{"compound": "trigonal LaSiAsO₆", "space_group": "P312", "method": "r²SCAN", "ρ [g/cm^3]": 5.34, "decomposition energy ΔEd (compound minus competing phases) [meV atom⁻¹]": 97, "atomisation energy per atom [eV/atom]": 5.82}
{"compound": "orthorhombic NbBr₃", "space_group": "Pmmn", "method": "r2SCAN+rVV10", "formation enthalpy [eV/atom]": -1.0}